Q: What does ωB97M-V//ωB97X-D3(BJ) give for the gas-phase reaction GeF3Br⁻ → GeF2Br⁻ + F (remark: not checked against measurements)?
A: The dissociation energy at 0 K is 3.16 eV.

Task: estimate the HSE06 (relaxed in HSE06) result for an O vacancy in amorphous In-Ga oxide (In:Ga = 1:2) (180-atom sample no. 1, Fermi level at the conduction band minimum, against ½O2) (remark: a learned potential made the glass; not checked against measurements; corrected for the glass's own relaxation).
Answer: formation energy at the most stable site (charge +2) 2.14 eV

Q: What does r2SCAN+rVV10 give for a free-standing (100) film of 4 cation layers cut from rock salt (Fm-3m) ZnO (bare) (remark: not checked against measurements)?
A: The surface stress along the cell's 3.01 Å edge (positive if tensile) is 4.18 N/m, the surface stress perpendicular to the cell's 3.01 Å edge (positive if tensile) is 4.17 N/m and the magnitude of the shear surface stress along the cell's 3.01 Å edge is 0.00 N/m.

Q: What does rev-vdW-DF2 give for the reaction Ni(tmeda)Cl2* + Si(CH3)3* → Ni(tmeda)Cl* + SiCl(CH3)3* on Ni(111) (tmeda: tetramethylethylenediamine) (remark: this method puts whole depositions too far uphill)?
A: The reaction energy (each species adsorbed separately) is -0.38 eV.

Q: What does transition-state theory on rev-vdW-DF2//r2SCAN+rVV10 give for methoxo(methyl)bis(methylcyclopentadienyl)hafnium adsorbed on a full inhibitor layer of acetylacetone (enol) (bound by Hacac → C5H7O2* + ½ H2; 2.7 per nm²), less one molecule per cell, on bare W(110) slab (1.48 nm² supercell, gas pressure 10 Pa) (remark: not checked against measurements; with estimated vibrations)?
A: The log10 of the equilibrium fractional coverage by the intact molecule, ignoring reactions (250 °C) is -2.9.

Task: estimate the HSE06 hybrid DFT result for Ta on In's site in zinc-blende InP [F-43m] (neutral, 2 unpaired electrons) (remark: from a small supercell, whose images affect the defect strongly).
Answer: distance from Ta to P (the 4 nearest P) 2.46 Å and stretching force constant between Ta and P (the 4 nearest P) 8.3 eV/Å²

Q: What does LAK + Boltzmann transport with a constant mean free path give for parkerite (Ni3Bi2S2) (r2SCAN-relaxed structure, c < b < a) (remark: the same calculation in r2SCAN missed its lab check)?
A: The apparent carrier density from the size of the mean Hall coefficient at 295 K is 3.51 ×10²² cm⁻³ and the Hall mobility at 295 K per nm of mean free path is 0.820 cm²/(V s).

Task: estimate the HSE06-D3//r2SCAN+rVV10 result for SiHMe3 adsorbed on chlorinated monoclinic HfO2(-111), with 2.3 terminal Cl and 6.9 bridging Cl per nm² (molecular adsorbate, areal density 0.76 nm⁻²) (remark: not checked against measurements).
Answer: adsorption energy (negative if bound) -0.53 eV

Q: What does r2SCAN meta-GGA give for a Ga atom (bonded to 4 O; 3.76 Å from the defect) at interstitial H (charge +1; as a hydroxyl; nearest metals Zn at 2.3 Å, Zn at 2.4 Å, In at 2.5 Å, Ga at 2.7 Å and Ga at 3.4 Å) in amorphous InGaZnO4 with a low mass density of 5.53 g cm⁻³ (remark: not checked against measurements; a learned potential made the glass; without the cell's charged background, about 0.2 eV higher per unit of positive charge; with the core hole its sign may differ)?
A: The initial-state Ga 1s binding-energy shift (relative to its element's mean in the defect-free film) is -0.04 eV and the initial-state Ga 1s binding-energy shift (relative to the same atom without the defect) is 0.09 eV.

Q: What does scalar-relativistic r2SCAN give for a free pair of neutral molybdenum and bismuth atoms (lowest unrestricted SCF solution located)?
A: The expectation value of S² (0.9 Å apart) is 0.75, the expectation value of S² (1 Å apart) is 0.75, the expectation value of S² (1.1 Å apart) is 0.75, the expectation value of S² (1.2 Å apart) is 0.75, the expectation value of S² (1.3 Å apart) is 0.75 and the expectation value of S² (1.4 Å apart) is 0.75.

Q: What does optB86b-vdW give for a parallel bilayer of WSi2N4 on MoSi2N4 in AbBcBbA AbBcBbA stacking (stacking listed bottom to top, anions in uppercase, layers strained to a common in-plane lattice constant) (remark: not checked against measurements; sensitive to the choice of valence shells)?
A: The energy relative to AbBcBbA BcCaCcB stacking is 58.44 meV per unit cell and the interlayer spacing between the facing atomic planes is 3.464 Å.

Q: What does PBEsol on HSE06 geometries give for the aluminum-vacancy pair (Al(Si)–V(C)) in 4H-silicon carbide (4H polytype, charge 0, spin 1/2, on the hexagonal site of C and the quasi-cubic site of Si, about Cs symmetry, nucleus: Si with 4 C at 1.88 to 1.89 Å, 3.04 Å from the atom with the most spin, mean of 2 alike) (remark: the isotropic part lacks core polarization)?
A: The isotropic ²⁹Si hyperfine coupling a is -22.0 MHz and the axial ²⁹Si hyperfine coupling b (A∥ = a + 2b) is -1.75 MHz.